At the ωB97X-D3(BJ) level, an intermediate in the gas-phase exchange of ligands between CuI and AlCl3 to give CuCl and AlCl2I (spin singlet, original and newly formed bonds coexisting) shows a scissile Cu–I bond distance of 2.45 Å, a copper-iodine bond order from Mayer analysis for the bond that the reaction breaks of 0.75, a scissile Al–Cl bond distance of 2.25 Å, an aluminum-chlorine bond order from Mayer analysis for the bond that the reaction breaks of 0.73, a Cu-Cl internuclear distance for the bond formed in going from reactants to products of 2.23 Å and a Mayer bond order for the copper–chlorine bond established in the course of the reaction of 0.57.

According to ωB97X-D3(BJ), the reactant complex of the gas-phase abstraction CuI + SiH3 → Cu + SiH3I (multiplicity = 2) has a scissile Cu–I bond distance of 2.39 Å, a copper-iodine bond order from Mayer analysis for the bond that the reaction breaks of 1.00, a Si-I internuclear distance for the bond formed in going from reactants to products of 4.00 Å and a Mayer bond order for the silicon–iodine bond established in the course of the reaction of 0.11.

At the ωB97X-D3(BJ) level, the gas-phase pre-insertion complex of CuI and SiH2 leading to Cu(SiH2I) (singlet state) shows a scissile Cu–I bond distance of 2.39 Å, a copper-iodine bond order from Mayer analysis for the bond that the reaction breaks of 1.03, a Cu-Si internuclear distance for the bond formed in going from reactants to products of 2.19 Å, a Mayer bond order for the copper–silicon bond established in the course of the reaction of 1.03, a Si-I internuclear distance for the bond formed in going from reactants to products of 4.58 Å and a Mayer bond order for the silicon–iodine bond established in the course of the reaction of 0.08.

At the ωB97X-D3(BJ) level, the gas-phase protolysis CuI + N2H4 → Cu(NH2NH) + HI shows a d(Cu-I) for the reacting bond of reactant 1 of 2.37 Å, a Mayer's bond order for the reacting copper-iodine bond in the first-listed reactant of 1.04, a Hirshfeld charge of Cu in the first reactant of 0.36 e, a length of the hydrogen–nitrogen bond that reacts in the second reactant of 1.02 Å and a MBO(H–N) for the reacting bond in the second reactant of 0.99.